Simulation summary

At the ωB97M-V/SMD//B3LYP-D4 with 12 explicit outer waters plus a DLPNO-CCSD(T) correction found without them level, the aqueous equilibrium [Au(H2O)4]³⁺ + C3H4N2 ⇌ [Au(C3H4N2)(H2O)3]³⁺ + H2O (ligand, in any protonation state: imidazole) (remark: the same calculation in ωB97M-V/SMD missed its lab check; the method's mean absolute error on like measurements is 2.3 log units) shows a lg K for complex formation at 25 °C of 14.6.
At the rev-vdW-DF2 level, the CO adsorbate layer on the mixed Si–Ti termination of C54 TiSi2(131) (axis convention a < b < c) (A = 1.11 nm²) (remark: the surface itself rearranges; a forced packing, past saturation) shows a Φ(θ = 14.5 nm⁻²) of 5.96 eV and a layer-averaged Bader charge of the adsorbates at a surface density of 14.5 nm⁻² of -0.61 e.
At the r2SCAN level, interstitial H in bixbyite In2O3 [Ia-3] (charge +1, C1 symmetry) shows a bond length r(H–O) in the defect centre of 0.988 Å, a H···O distance from the defect H atom to the nearest acceptor it points toward of 1.783 Å and a net integrated spin magnetization of 0 μB.
According to HSE06 on r²SCAN geometries, a Ga atom (bonded to 4 O; 3.97 Å from the defect) at an O vacancy holding one H (charge -1; as H on metal; the missing O was bonded to 2 In, 1 Ga and 1 Zn; nearest metals In at 2.0 Å, In at 2.2 Å, Ga at 2.2 Å, Zn at 2.3 Å and Ga at 3.5 Å) in amorphous In-Ga-Zn oxide (In:Ga:Zn = 1:3:2) (remark: such values missed their lab check; a learned potential made the glass; metals trap two of the electrons, and in HSE06 such forms are almost never as stable as charge +1) has a ⁷¹Ga QCC (C_Q) of 16.7 MHz.